When AlScY2O6 in R-3 is calculated with r2SCAN, the a-axis length is 5.483 Å, the c-axis lattice parameter is 13.08 Å, the D_calc is 5.060 g cm⁻³ and the mean nearest-neighbor separation is 1.986 Å.